Crystal & Space group & System & Theory & Remark & Result \\
\hline
GeO & Pca21 & - & r²SCAN+rVV10 & - & volume 15.8 Å³ per atom \\
trigonal SrMg$_{2}$Sb$_{2}$O$_{8}$ & #147 & - & optB88-vdW & doubtful: it includes the strain energy of another functional's geometry & formation energy -2.04 eV per atom \\
trigonal Ni$_{3}$Cu$_{5}$In$_{4}$ & #164 & - & PBEsol & - & density of states within about 0.4 eV of the Fermi level 0.420 states/eV per atom \\
thortveitite-type Sc2Ge2O7 & C2/m & - & optB88-vdW & - & calculated widest gap near the Fermi level 4.484 eV; calculated gap between filled and empty levels 4.484 eV \\
Ca2BiAs & P4/mmm & (110) surface, 12.5 Å film & r2SCAN & - & work function 3.60 eV \\
tetragonal CaAg$_{2}$Ga$_{2}$ & #129 & neutral nitrogen at an interstitial site, 30-site supercell & r2SCAN & - & largest shift of a host atom 0.354 Å \\
AgAu3Hg4Se4 & P-1 & - & PET-MAD-S 1.6 (machine-learned potential) & - & formation energy -0.15 eV per atom \\
TbTaO4 & C2/c & (010) surface, 5.5 Å film & r2SCAN & doubtful: the cell isn't fully relaxed & surface energy 1.35 J/m² \\
rhombohedral Cd$_{4}$HgSe$_{5}$ & #160 & - & HSEsol & - & calculated band gap 0.82 eV \\
rhombohedral SnGe$_{3}$Si$_{10}$ & #160 & neutral tin-on-silicon antisite (site 9 of 10), supercell size: 42 atoms, reference: pure elements & SevenNet-0 (machine-learned potential) & - & formation energy 0.32 eV \\
Ba2Zr2O5 & P4/mmm & Sr substituting for Ba (8-fold site), 1 in 8 & r2SCAN & - & lattice constant a 4.201 Å; lattice constant c 8.225 Å; mean distance from the doped site to its 8 nearest neighbours 2.844 Å; change in volume per atom -1.161 % \\
trigonal TiV$_{2}$MoN$_{4}$ & #156 & neutral vacancy on the titanium sublattice, 32-site supercell & r2SCAN & - & mean outward shift of the defect site's first shell of neighbours 0.049 Å; largest shift of a host atom 0.110 Å \\